Calculated properties

## hydroxylated monoclinic HfO2(-111), with 2.3 terminal OH and 2.3 bridging OH per nm², reaction O-H* + SiH3Cl → O-SiH3* + HCl (first ligand exchange), 1.31 nm² cell
r²SCAN+rVV10 results
remark: other bonds change too
zero-point vibrational energy (ZPVE) correction to the barrier from the adsorbed state: -0.05 eV
ΔE$_{ZPE}$ of the TS, referenced to infinitely separated reactants: 0.04 eV
ZPE(separated products) − ZPE(separated reactants): -0.09 eV

## amorphous InGaZnO4, reaction Ga-O + HBr → Ga-Br + H-O of one molecule with one Ga-O bond, at one 1.84 Å bond picked as typical, with the attacked Ga bonded to 4 O, and the leaving O to 2 Ga and 1 Zn at angles of 115° and 122° to the bond
PBE0-D3(BJ) on r²SCAN+rVV10 geometries results
remark: a learned potential made the glass; the molecule splits at another bond first; the attacked bond doesn't fully break
calculated supercell band gap at Γ in the product state: 3.26 eV

## monoclinic ZrO2 (space group P21/c), Te on O's site, charge -1, spin 1/2, on the O site with 3 Zr at a mean 2.09 Å, about C1 symmetry, nucleus: Zr with 7 O at 2.04 to 2.39 Å and 1 Te at 3.41 Å, 4.12 Å from the atom with the most spin
PBEsol on HSE06 geometries results
remark: not checked against measurements
e²qQ/h (⁹¹Zr): 30.1 MHz

## gaseous MeCp, name: methylcyclopentadienyl radical
G0W0@ωB97X-D3(BJ)//ωB97X-D3(BJ) results
remark: not checked against measurements
ionisation energy of occupied level 13, counted from the highest, degenerate levels grouped: 17.5 eV
ionisation energy of occupied level 14, counted from the highest, degenerate levels grouped: 18.0 eV
ionisation energy of occupied level 15, counted from the highest, degenerate levels grouped: 20.9 eV
ionisation energy of occupied level 16, counted from the highest, degenerate levels grouped: 21.3 eV
ionisation energy of occupied level 17, counted from the highest, degenerate levels grouped: 22.5 eV
ionisation energy of occupied level 18, counted from the highest, degenerate levels grouped: 24.0 eV

## In-Zn-O in the amorphous phase (In:Zn at. ratio 2:1), O atom (neighbours Zn at 1.95 Å (which has 4 O), Zn at 1.99 Å (4 O), In at 2.14 Å (5 O), In at 2.52 Å (6 O); 3.9 Å from the defect) at an O vacancy (charge +2; the missing O was bonded to 4 In; nearest metals In at 2.3 Å, In at 2.4 Å, In at 2.5 Å, In at 2.8 Å and Zn at 3.4 Å), 1 eV broadening, energy scale calibrated to ZnO's measured peak
r²SCAN with half a core hole results
remark: such values missed their lab check; a learned potential made the glass
onset energy of the oxygen K-edge NEXAFS spectrum at the 0.25 Mb level: 531.18 eV
O K-edge absorption centroid position in the 528–548 eV window: 538.45 eV
position of the 1st of 3 absorption peaks at the O K edge: 533.2 eV
O K-edge XAS peak position (peak 2 of 3): 537.9 eV
O K-edge absorption peak energy (3rd of 3 peaks): 543.1 eV

## Ga-Zn-O in the amorphous phase (Ga:Zn at. ratio 1:5), O atom (bonded to 1 Ga and 2 Zn; 3.09 Å from the defect) at an O vacancy (charge 0; the missing O was bonded to 1 Ga and 3 Zn; nearest metals Zn at 1.4 Å, Zn at 1.8 Å, Zn at 1.9 Å, Ga at 3.0 Å and Zn at 3.4 Å)
LAK on r²SCAN geometries results
remark: such values missed their lab check; a learned potential made the glass; includes a lasting rearrangement of the glass
¹⁷O quadrupolar coupling constant C_Q: -4.22 MHz

## cubic rocksalt (B1) Al$_{0.75}$Sc$_{0.25}$N with zinc and hafnium substituting 8.33% and 8.33% of the cations, respectively, stress-free, one quasi-random Al28Sc12Hf4Zn4N48 cell
r2SCAN results
remark: not checked against measurements
unit-cell dimension a: 4.251 Å

## HfO$_{2}$/SiO$_{2}$/strained-Si$_{0.75}$Ge$_{0.25}$(001) stack (Si in-plane lattice parameter), O atom (bonded to 2 Si at 1.64 to 1.65 Å with an angle of 137°; 2.6 Å from the defect's centre; 0.2 Å into the Si0.75Ge0.25 from the Si0.75Ge0.25/SiO2 interface at the channel's lower face) at interstitial H (charge +1; 1.4 Å into the amorphous SiO2 from the Si0.75Ge0.25/SiO2 interface at the channel's lower face) in a stack
PBEsol ΔSCF on HSE06 geometries results
remark: atoms' shifts narrowly missed their lab check; one small model of the interface; the alloy is an ordered stand-in; not converged with the cell's size; includes this model's interface dipole
O 1s XPS chemical shift from the mean line inside the amorphous SiO$_{2}$ on the top face of the channel in the defect-free stack: -1.08 eV
initial-state part of the O 1s CLS referenced to the defect-free amorphous SiO$_{2}$ mean line on the channel's upper face: 0.18 eV
O 1s shift, final-state (screening) part, relative to the mean line inside the defect-free amorphous SiO$_{2}$ on the upper face of the channel: -1.26 eV

## corundum (alumina), carbon–gallium complex (C$_{\mathrm{O}}$–Ga$_{\mathrm{Al}}$), charge 0, spin 1, about C1 symmetry, nucleus: Al with 5 O at 1.82 to 2.05 Å and 1 C at 2.13 Å, 2.13 Å from the atom with the most spin
DD-PBE0 on HSE06 geometries results
²⁷Al C$_{Q}$: 3.40 MHz
Voronoi atomic spin population ρ: 0.067 electrons

## amorphous HfOF$_{2}$, ligand transfer F* + HCl → Cl* + HF, which hands Cl to a top Hf atom (originally bonded to 6 F), 1.39 nm² cell
ωB97M-V//r²SCAN+rVV10 results
remark: r2SCAN+rVV10 missed its lab check on barriers; one site of one small amorphous model; the barrier may be largely the molecule's release from another site
activation energy from the adsorbed state: 0.72 eV
energy of the TS referenced to the separated reactants: 0.21 eV
transition-state energy relative to the adsorbed products: 0.29 eV
highest overall barrier between any state and a later state, with the desorption step counted: 0.76 eV

## gallium nitride, zinc–vacancy complex (Zn$_{\mathrm{Ga}}$–V$_{\mathrm{N}}$), net spin 0 μB at charge +2 and 1 μB at charge +1
DD-r²SCAN results
remark: one charge is never the lowest (negative U); such values missed their lab check
vertical optical emission energy, conduction band to defect, charge +2 before capture: 1.52 eV
E$_{opt}$ (vertical), electron photoionization to the conduction band from charge +1: 3.40 eV
vertical emission energy for recombination of a valence band hole with the defect in charge state +1: 0.29 eV
vertical absorption energy for exciting a valence band electron to the defect at charge +2: 2.17 eV

## aluminum nitride, carbon–germanium complex (C$_{\mathrm{N}}$–Ge$_{\mathrm{Al}}$), charge +1, spin 1/2, about Cs symmetry, nucleus: Ge with 3 N at 1.88 to 1.89 Å and 1 C at 1.89 Å, part of the defect, 1.89 Å from the atom with the most spin
HSE06 results
⁷³Ge quadrupolar coupling constant: 38.4 MHz
asymmetry parameter of the electric-field-gradient (EFG) tensor: 0.17
Voronoi atomic spin population ρ: -0.001 electrons
integrated s spin density inside the atomic PAW sphere: -0.005 electrons
site-projected net spin of p character (PAW sphere): -0.011 electrons
atomic d spin population ρ$_{d}$ (PAW sphere): 0.008 electrons